Li₂SiSe₃ (space group Cmc2₁); r2SCAN shifted to the HSE06 gap; photon energy at which the direct absorption coefficient reaches 1 μm⁻¹: 3.51 eV; theoretical optical absorption onset relative to E_g: 0.23 eV; photon energy at which the direct absorption coefficient reaches 10 μm⁻¹: 3.91 eV; direct optical absorption coefficient α at λ = 589 nm: 0.00 per μm; maximum theoretical PV efficiency for a 0.5-micrometer-thick absorber (direct absorption only): 1.1 %
LaBiSe3 (space group Cmcm); r2SCAN+rVV10 shifted to the HSE06 gap; index of refraction along a at a wavelength of 589 nm: 4.27; refractive index n along [010] at λ = 589 nm: 4.14; real part of the refractive index for E ∥ c at 589 nm: 3.90
NdYCrN4 (space group P21/m); r2SCAN; electron m* (∥ b): 1.0 m₀; electron effective mass in a direction tilted 5 degrees from the c axis: 1.3 m₀; m_e* (5° from a*): 6.2 m₀
Fr₂NaNpCl₆ (space group Fm3̄m); r2SCAN+rVV10; volume per atom: 32 Å^3/atom
Ba₄Rh₃ZrO₁₂ (space group R3̄m); r2SCAN; Zr-site V_zz: 1.70 ×10²¹ V/m²; Zr quadrupolar asymmetry parameter η_Q: 0.00; magnitude of e²qQ/h at the Zr site: 7.25 MHz; highest NQR transition frequency for Zr: 2.18 MHz
anticotunnite sodium monosulfide; HSE06; theoretical band gap E_g: 3.2 eV
ZrIrCuSn (space group F4̄3m), 193Ir Mössbauer resonance; r2SCAN; isomeric shift of iridium referred to Ir metal: 0.38 mm/s; quadrupolar splitting for Ir: 0.00 mm/s
Y₃IrO₇ (space group P2₁/m); r2SCAN; m*_DOS (electrons): 9.1 m₀; effective density of states for electrons at T = 300 K: 6.9e+20 per cm³; energy separation to the next conduction band of the same spin: 0.00 eV; effective hole mass: 4.8 m₀; density-of-states mass m_d* for holes: 7.6 m₀; effective density of states for holes at T = 300 K: 5.2e+20 per cm³
Ca2Ir5SnSi2 (space group P4/mbm); r2SCAN; mean imaginary dielectric constant ε₂ due to interband transitions at wavelengths of 800 to 2500 nm: 41
ZrCrB4 (space group Pbam); r2SCAN; volume per atom: 9 Å^3/atom
Mg₃₀ZnFeO₃₂ (space group P4/mmm); r2SCAN+U; Zn 3d electron count per atom (filled states): 9.9; Zn 3d-band center vs. VBM (occupied states): -6.04 eV; Fe 3d electron count per atom (filled states): 6.2; Fe 3d-band center vs. VBM (occupied states): -3.34 eV; O 2p electron count per atom (filled states): 5.5; O 2p-band center vs. VBM (occupied states): -3.83 eV
C14H12S6 (space group C2/c); r2SCAN+rVV10; elastic tensor component C44: 1.9 GPa; elastic tensor component C55: 13.3 GPa; elastic tensor component C66: 3.7 GPa; elastic tensor component C15: -3.5 GPa; elastic tensor component C25: -2.0 GPa; elastic tensor component C35: 3.5 GPa
Pt₄AlSi₃ (space group Pm); r2SCAN; shear elastic modulus: 79.8 GPa; modulus of elasticity: 210 GPa; Poisson's ratio: 0.31; ρ_calc: 12.2 g/cm³; K: 188 GPa; universal anisotropy factor A_U: 0.47
antimonous chloride (space group Pnma); r2SCAN+rVV10; electron m* (∥ b): 0.74 m₀; electron effective mass along the a axis: 1.6 m₀; electron effective mass along c: 2.1 m₀
Bi₁₁Sb (space group Cm); r2SCAN+rVV10; bulk elastic modulus: 35 GPa
La3Rh9GeB2 (space group P-3m1); r2SCAN; imaginary part of the dielectric constant due to interband transitions at 3 eV: 14; imaginary part of the dielectric constant due to interband transitions at 5 eV: 11